Computed values

SrCu3, (11-20)-oriented slab, thickness ~10 Å, Au replacing the outermost Cu atoms
functional: hybrid DFT (HSE06)
remark: doubtful
density of states within about 0.2 eV of the Fermi energy: 0.344 states/eV per atom